Computed values

| Formula | Symmetry | Case | Functional | Mean density of states in a window of roughly ±0.4 eV centred on EF [states/eV per atom] |
|---|---|---|---|---|
| Ta4NbC4 | I4/m | B substituting for C, 1 in 16 | GGA-PBEsol | 0.365 |